With r²SCAN ΔSCF, we obtain for an In atom (with a share of the trapped electrons; neighbours O at 2.16, 2.19 and 2.19 Å; nearest metal In at 2.85 Å; 2.6 Å from the defect) at interstitial H (charge -1; as a hydroxyl; nearest metals Ga at 2.2 Å, In at 2.6 Å, In at 2.6 Å, Zn at 2.9 Å and In at 3.4 Å) in amorphous InGaZnO4 quenched at 270 K/ps (remark: not checked against measurements; a learned potential made the glass; it may ionize in a larger cell; metals trap two of the electrons, and in HSE06 such forms are almost never as stable as charge +1; without the cell's charged background, about 0.2 eV higher per unit of positive charge) a core-level In 3d binding-energy shift (relative to its element's mean in the defect-free film) of 0.08 eV.